[transition-state theory on r²SCAN+rVV10] (101) surface of α-cristobalite SiO₂ with a single-silanol density of 4.9 nm⁻², etch step (*O)3SiF + HF(g) + H2O(g) → (*O)2SiF2 + *OH + H2O(g) (HF breaking the Si-O back bond, with H2O as the proton's relay; biaxially strained by -2%), 1.57 nm² cell (remark: this method missed its lab check on barriers; the products lie above the transition state): log10 of the rate constant in s⁻¹ for reaction from the adsorbed state at 25 °C = -9.7, log10 of the rate constant in s⁻¹ for reaction from the adsorbed state at 250 °C = -0.7, log10 of the rate constant in s⁻¹ for reaction from the adsorbed state at 600 °C = 4.1
[transition-state theory on HSE06-D3(BJ)//r²SCAN+rVV10 with a ωB97M-V cluster correction] β-Si3N4(0001) with 6.0 NH2 and 6.0 NH per nm², etch step (*N)2(*NH)Si(OH) + HCl(g) → (*N)2(*NH)SiCl + H2O(g) (HCl replacing OH), 1.50 nm² cell (remark: r2SCAN+rVV10 missed its lab check on barriers; a higher saddle may lie on the way; a proton is already shared or passed in the adsorbed state): log10 of the rate constant in s⁻¹ for reaction from the adsorbed state at 25 °C = -27.1, log10 of the rate constant in s⁻¹ for reaction from the adsorbed state at 250 °C = -9.7, log10 of the rate constant in s⁻¹ for reaction from the adsorbed state at 600 °C = -0.4
[transition-state theory on HSE06-D3(BJ)//r²SCAN+rVV10] (2×1)-reconstructed Si(001) slab with the remaining surface sites capped by Cl atoms, reaction Si3H8(g) → Si3H7* + H* (dissociative adsorption) at the two atoms of one dimer (bare Si and bare Si), 2.36 nm² cell (remark: r2SCAN+rVV10 missed its lab check on barriers): log10 of the rate constant (s⁻¹) for reaction from the adsorbed state at 800 °C = 11.2, log10 of the rate constant (s⁻¹) for reaction from the adsorbed state at 1000 °C = 11.3